Computed values

With DFT (r2SCAN), we obtain for an O atom (bonded to 1 In and 3 Ga; 2.81 Å from the defect) at an O vacancy holding one H (charge -1; as H on metal; the missing O was bonded to 2 In and 2 Ga; nearest metals Ga at 1.6 Å, Ga at 1.7 Å, In at 2.5 Å, In at 2.9 Å and In at 3.5 Å) in amorphous multicomponent oxide with In, Ga and Zn cations in a mole ratio of 3:2:1 (remark: such values missed their lab check; a learned potential made the glass; metals trap two of the electrons, and in HSE06 such forms are almost never as stable as charge +1; includes a lasting rearrangement of the glass) a ¹⁷O quadrupolar coupling constant C_Q of 2.35 MHz and a quadrupolar asymmetry of 0.65.